{"compound": "Al₂GaAsP₂", "space_group": "P3m1", "method": "PBEsol", "static permittivity": 11.7}
{"compound": "rubidium yttrium telluride RbYTe₂", "space_group": "R3̄m", "method": "LDA", "static permittivity": 13.1}